First-principles data

MgCd4S5 [I-4m2], (100) surface, 4.1 Å film by HSE => γ_surf 0.36 J/m^2
Zr3GeO (110) [No. 63], 6.7 Å thick by GGA-PBEsol => electron work function 3.53 eV